DFT results

When Mn4PAs3 in Pm (+3.6% uniaxial strain along [001], other dimensions held) is calculated with DFT-PBEsol, the near-Fermi-level density of states (DOS, window half-width ≈ 0.2 eV) is 0.567 states/eV per atom, the spin polarization around the Fermi energy is -49.16 %, the largest atomic spin magnetic moment is 1.682 Bohr magnetons, the E_strain is 14.35 meV per atom and the σ (uniaxial, tension positive) is 9.427 GPa.

We ran DFT (LDA) on WMoN2 in R-3m, #166 and found that its near-Fermi-level density of states (DOS, window half-width ≈ 0.2 eV) is 0.750 states/eV per atom and its avg. Fermi velocity v_F is 4.974 10⁵ m/s.

We ran DFT-PBEsol on Fe2Co3PdNi2 in Cmmm, #65 and found that its near-Fermi-level density of states (DOS, window half-width ≈ 0.2 eV) is 0.831 states/eV per atom, its spin polarization around the Fermi energy is -60.20 %, its largest atomic spin magnetic moment is 2.724 Bohr magnetons, its magnetocrystalline anisotropy energy (positive for an easy axis) is 0.011 meV per atom, its magnetocrystalline anisotropy constant K (K > 0 for an easy axis) is 0.151 MJ/m³ and its μ_orb of the most magnetic element is 0.054 Bohr magnetons.

We ran DFT (r2SCAN) on ZrTiVN3 in P3m1 (-4.5% biaxial strain in the (11-20) plane) and found that its near-Fermi-level density of states (DOS, window half-width ≈ 0.2 eV) is 0.548 states/eV per atom, its E_strain is 74.40 meV per atom and its mean in-plane stress (negative in compression) is -26.31 GPa.

We ran OFR2 on WMo5N3 in P3m1, #156 and found that its near-Fermi-level density of states (DOS, window half-width ≈ 0.2 eV) is 0.548 states/eV per atom.

When Ru2Al3 in I4/mmm (-0.75% uniaxial strain along [100]) is calculated with DFT (LDA) (remark: doubtful: the average over energy may be far from the value at the Fermi level itself, and can even change the other way), the near-Fermi-level density of states (DOS, window half-width ≈ 0.2 eV) is 0.268 states/eV per atom.

We ran hybrid DFT (HSE06) on Mn2FeGe3 in Cmmm, #65 and found that its near-Fermi-level density of states (DOS, window half-width ≈ 0.2 eV) is 0.295 states/eV per atom, its spin polarization around the Fermi energy is 2.44 % and its largest atomic spin magnetic moment is 3.918 Bohr magnetons.

We ran revTPSS on BaAl2SnO6 in P4/mmm, #123 (at 12 gigapascals) and found that its near-Fermi-level density of states (DOS, window half-width ≈ 0.2 eV) is 0.125 states/eV per atom.

When YCr2Ge2 in I4/mmm, #139 (constrained to the YCr2Si2 lattice) is calculated with DFT (r2SCAN), the near-Fermi-level density of states (DOS, window half-width ≈ 0.2 eV) is 0.406 states/eV per atom and the largest atomic spin magnetic moment is 3.244 Bohr magnetons.

We ran DFT (r2SCAN) on In2ZnN in Cmcm, #63 ([100] axis strained uniaxially by -1.5%) and found that its near-Fermi-level density of states (DOS, window half-width ≈ 0.2 eV) is 0.196 states/eV per atom, its E_strain is 1.590 meV per atom and its σ (uniaxial, tension positive) is -1.982 GPa.

We ran DFT (r2SCAN) on W2RuCo5 in Amm2, #38 ([010] axis strained uniaxially by -3%) and found that its near-Fermi-level density of states (DOS, window half-width ≈ 0.2 eV) is 0.843 states/eV per atom, its E_strain is 16.21 meV per atom and its σ (uniaxial, tension positive) is -15.14 GPa.

When HgCu4S5 in I-4 is calculated with revTPSS, the near-Fermi-level density of states (DOS, window half-width ≈ 0.2 eV) is 0.730 states/eV per atom.

We ran DFT (r2SCAN) on Ba2IrO4 in I4/mmm, #139 ((001)-plane biaxial strain: +1%) and found that its near-Fermi-level density of states (DOS, window half-width ≈ 0.2 eV) is 0.527 states/eV per atom, its E_strain is 2.930 meV per atom and its mean in-plane stress (negative in compression) is 2.886 GPa.

When Sr2RuCuZn6 in C2/m, #12 ((001)-plane biaxial strain: +3%) is calculated with BEEF-vdW, the near-Fermi-level density of states (DOS, window half-width ≈ 0.2 eV) is 0.440 states/eV per atom, the E_strain is 5.462 meV per atom and the mean in-plane stress (negative in compression) is 1.238 GPa.

When Mn3NbFe2 in P4/mmm is calculated with DFT-PBEsol, the near-Fermi-level density of states (DOS, window half-width ≈ 0.2 eV) is 1.202 states/eV per atom, the spin polarization around the Fermi energy is 46.55 %, the G_H is 80.14 GPa, the Hill-averaged Young's modulus is 215.7 GPa, the elastic modulus C11 is 316.8 GPa and the elastic modulus C12 is 189.9 GPa.

We ran vdW-DF3-opt1 on Sc5Ag4In in P4/mmm, #123 (under biaxial strain of +2.25% in the (001) plane, other dimensions fixed) and found that its near-Fermi-level density of states (DOS, window half-width ≈ 0.2 eV) is 0.870 states/eV per atom, its E_strain is 11.45 meV per atom and its mean in-plane stress (negative in compression) is 3.960 GPa.